Crystal  Symmetry  System  Functional  Remark  Result
Mn₂NiO₈  -  iron dopant on a manganese site in a sheet, 1 in 6  DFT-r2SCAN  doubtful  work function 7.66 eV
Ca₂PtAu  P4/mmm  -  optB88-vdW  -  mean Fermi velocity 6.724 10⁵ m/s
HfWRuC  P-6m2  neutral interstitial hydrogen atom, 32-atom cell, from the pure elements  vdW-DF-cx  doubtful: it includes the strain energy of another functional's geometry  formation energy -0.60 eV
Mg₄Rh₃Cu  I4/mmm  -  r²SCAN+rVV10  -  density of states within about 0.2 eV of the Fermi level 0.326 states/eV per atom